According to a mean-field microkinetic model on r²SCAN+rVV10//rev-vdW-DF2 (worse than guessing on published processes), thermal ALD of Rh on Rh(211) using Rh(EtCp)(COD) followed by O2 (doses: 10 Pa for 2 s then 100 Pa for 10 s, with 5 s purges, cod: 1,5-cyclooctadiene) (remark: this model missed its lab check; depends on steps whose barriers are unknown; every site acts as a step edge in the model; the precursor already loosens a ligand as it lands; the model has no sink for the precursor's carbon, so any that stays limits growth; crowding rests on a rough rule; saturation is unsure, as dense layers rebuild the surface; the slab's lower magnetic state isn't used) has an onset temperature of the ALD window in a scan from 50 to 400 °C of 200 °C.